Within r2SCAN meta-GGA, Fe2GeS4 (iron germanium sulfide) (P-42m, tetragonal) is found to have a max. atomic moment of 3.13 μB, a saturation magnetisation μ_0M_s of 0.00 T and an energy advantage of parallel spin alignment over the best alternative arrangement of -211 meV per magnetic atom. As measured, Fe2GeS4 (phase not stated) has an ordered moment of 3.98 μB (for Fe, 4.2 K, Fe I site).
Within r2SCAN meta-GGA, pyrite-type MnSe2 (Pa-3) is found to have a max. atomic moment of 4.34 μB, a saturation magnetisation μ_0M_s of 0.00 T and an energy advantage of parallel spin alignment over the best alternative arrangement of -103 meV per magnetic atom. Measurements on it find an ordered moment of 5 μB (cubic, for Mn, 4.2 K). Measurements on MnSe2 (P-3m1) find a saturation moment per atom of 1.3 μB (monolayer, film, approximate, MBE-grown on GaSe-seeded GaAs).